an O vacancy with added 2 H near the interface of SiO2 on Si(001) (model 3) (5.6 Å into the amorphous SiO2 from interface 1) was studied in TASK (remark: one site in one model; shallow levels aren't counted; includes a wider rearrangement of the stack), where its charge state stable for all Fermi levels in the Si band gap equals 0.00 e.